{"formula": "pristine Cu(111)", "case": "reaction [C5H7O2]* + HfCp(NMe2)3 → NMe2* + [C5H7O2]Hf(C5H5)(NMe2)2* (HfCp(NMe2)3 = (cyclopentadienyl)tris(dimethylamido)hafnium) at a full inhibitor layer of acetylacetone (enol) (bound by Hacac → C5H7O2* + ½ H2; 2.7 per nm²), less one molecule per cell,, 1.48 nm² cell, gas at 10 Pa", "xc": "transition-state theory on r2SCAN+rVV10", "remark": "not checked against measurements; an unconfirmed saddle; with estimated vibrations", "Arrhenius activation energy of the reaction from the adsorbed state (250 °C) [eV]": 0.88, "log10 of the prefactor of the reaction from the adsorbed state in s⁻¹ (250 °C)": 9.8, "log10 of the rate constant of the reaction from the adsorbed state in s⁻¹ (250 °C)": 1.3, "log10 of the forward rate per site in s⁻¹, ignoring the reverse reaction (250 °C)": -3.8}
{"formula": "CHNH* dissociation into CH* + NH* on the silicon-terminated (210) surface of TiSi (b < c < a setting)", "xc": "rev-vdW-DF2", "C-N distance in the transition state (breaking bond) [Å]": 1.82, "magnitude of the transition state's imaginary frequency (rigid slab) [cm-1]": 495, "net Bader charge on the adsorbate in the transition state [e]": -1.84, "zero-point correction to the forward barrier [eV]": -0.10}
{"formula": "Si2H6 on (CH3)3CN/Mo(110) at a precoverage of 1.7 (CH3)3CN/nm²", "case": "1.75 nm² cell", "xc": "rev-vdW-DF2", "remark": "this method missed its lab check on clean surfaces; an adsorbed state may be short-lived; only a state on top of the layer, and a chemisorbed one may have been missed; it may split as it lands", "adsorption energy (negative if bound) [eV]": -0.30}
{"formula": "amorphous InGaZnO4 of low density (5.24 g/cm³)", "case": "O atom (bonded to 2 In, 1 Ga and 1 Zn; 2.79 Å from the defect) at an O vacancy (charge +2; the missing O was bonded to 2 In and 2 Zn; nearest metals Zn at 2.3 Å, In at 2.5 Å, Zn at 3.1 Å, Ga at 3.3 Å and In at 3.3 Å)", "xc": "LAK on r2SCAN geometries", "remark": "such values missed their lab check; a learned potential made the glass", "quadrupole coupling C_Q of ¹⁷O [MHz]": -1.62}
{"formula": "an isolated pair of neutral Se and Au atoms", "case": "lowest electronic state found, spin-unrestricted", "xc": "scalar-relativistic r2SCAN", "net number of unpaired spins (0.9 Å apart)": 1, "net number of unpaired spins (1 Å apart)": 1, "net number of unpaired spins (1.1 Å apart)": 1, "net number of unpaired spins (1.2 Å apart)": 1, "net number of unpaired spins (1.3 Å apart)": 1, "net number of unpaired spins (1.4 Å apart)": 1}
{"formula": "amorphous SiO2 after drying, with exposed, strained Si and a free OH coverage of 1.4 per nm²", "case": "reaction Ge2H6 → GeH3* + GeH3* (opening one of the surface's Si-O bonds), 1.45 nm² cell", "xc": "r2SCAN+rVV10", "remark": "not checked against measurements; one patch of a glass that a learned potential made; the slab has a lower form", "reaction energy (from the separated reactants to the adsorbed products) [eV]": -0.58}
{"formula": "(2×1)-reconstructed Si0.5Ge0.5(100) with each dimer atom capped by a single H", "case": "F atom (bonded to Si of the surface) of reacted XeF2 (split into Xe (with no bond to the surface), F (on Si) and F (on Ge)), coverage 0.82 per nm²", "xc": "PBEsol ΔSCF on r2SCAN+rVV10 geometries", "remark": "its lab check passed, but had no case like this; one random arrangement of the alloy; other products may be lower", "core-level F 1s binding energy (from the vacuum level of the adsorbate-free surface, calibrated to one measured line) [eV]": 690.40}
{"formula": "W in place of one Co atom 2.1 Å below the Al/Co-terminated CoAl(110) surface", "xc": "rev-vdW-DF2", "remark": "this method missed its lab check on pure metals", "substitution energy (W taken from solid W, Co returned to ferromagnetic solid Co) [eV]": 2.00, "segregation energy (from the like site 4.1 Å deep, negative if this site is favored) [eV]": -1.05}
{"formula": "isolated slab with 6 metal-atom layers built from bulk P42/nmc ZrO2 in the (101) orientation", "case": "indexed on a 3.6 × 3.6 × 5.2 Å cell, 1×2 cell, bare, doped with 2 Y for Zr and 1 O vacancy per 91 Å² cell, dopants in the outermost cation layer", "xc": "LDA on r2SCAN+rVV10 geometries", "remark": "the same calculation in r2SCAN+rVV10 missed its lab check", "segregation energy from the film's middle (negative if favorable) [eV per Y]": -0.796}
{"formula": "gas-phase ion-pair formation e⁻ + PdCp(NH2) → Pd(NH2)⁺ + Cp⁻ + e⁻", "xc": "ωB97M-V//ωB97X-D3(BJ)", "remark": "not checked against measurements", "thermochemical threshold energy at 0 K [eV]": 8.07}
{"formula": "amorphous In-Ga-Zn oxide (In:Ga:Zn = 5:1:6)", "case": "O atom (bonded to 1 In and 3 Zn; 1.70 Å from the defect) at interstitial H (charge +1; as a hydroxyl; nearest metals Zn at 2.2 Å, Zn at 2.3 Å, Zn at 2.4 Å, In at 2.8 Å and In at 2.9 Å)", "xc": "HSE06 on r2SCAN geometries", "remark": "such values missed their lab check; a learned potential made the glass", "quadrupole coupling C_Q of ¹⁷O [MHz]": -3.23}
{"formula": "elementary step SiCl2I2* → SiClI2* + Cl* at the Ni/Si-terminated (111) surface of NiSi", "xc": "harmonic transition-state theory on r2SCAN+rVV10//rev-vdW-DF2", "remark": "the same calculation in rev-vdW-DF2 missed its lab check on barriers; a lower path, on which other bonds change too, may exist; only an estimate, as no saddle converged", "log10 of the forward rate constant in s⁻¹ (200 °C)": 6.8, "log10 of the forward rate constant in s⁻¹ (300 °C)": 7.8, "log10 of the forward rate constant in s⁻¹ (400 °C)": 8.4, "log10 of the backward rate constant in s⁻¹ (300 °C, per site at unit coverages)": -8.7, "log10 of the reaction probability per collision from the gas (300 °C)": -3.6}
{"formula": "reaction Ru(dmbd)(CO)3(g) + 10 N2O(g) → Ru(s) + 4 CO2(g) + 5 CO(g) + 5 H2(g) + 10 N2(g)", "case": "dmbd: 2,3-dimethylbutadiene", "xc": "ωB97M(2) with measured sublimation enthalpies", "remark": "the same calculation in ωB97M-V missed its lab check", "reaction enthalpy at 298 K [eV]": -25.21}
{"formula": "F-43m phase of GaAs with Si-for-As substitution at 6.25% of the As positions (doping level 1.4×10²¹ cm⁻³)", "case": "periodic array of neutral dopants, at the undoped r2SCAN lattice, no spin-orbit coupling", "xc": "HSE06 on r2SCAN geometries", "remark": "not checked against measurements", "Fermi level below the valence band edge (undoped host with as many holes in jellium) [eV]": 0.358}
{"formula": "gaseous GeF3Cl", "case": "name: chlorotrifluorogermane", "xc": "PBE0-D3(BJ)//ωB97X-D3(BJ)", "vertical ionization energy [eV]": 13.28}
{"formula": "4H-carborundum", "case": "pair made of substitutional Cl on the C site and a C-on-Si antisite, 4H polytype, charge +1, Cs symmetry, atom: the defect's C, with 3 C as neighbours", "xc": "PBEsol at r2SCAN's lattice", "single-atom (Einstein) wavenumber (stiffest axis, with all other atoms held) [cm-1]": 790}